First-principles data

With LAK on r2SCAN geometries, we obtain for an O atom (bonded to 1 In, 1 Ga and 1 Zn; 2.60 Å from the defect) at an O vacancy holding two H (charge 0; as two H on metals; the missing O was bonded to 2 In and 1 Ga; nearest metals Ga at 1.7 Å, In at 2.0 Å, In at 2.4 Å, Ga at 3.3 Å and Zn at 3.8 Å) in low-density amorphous structure of InGaZnO4 at 4.75 grams per cubic centimetre (remark: such values missed their lab check; a learned potential made the glass) a quadrupole coupling C_Q of ¹⁷O of 3.38 MHz.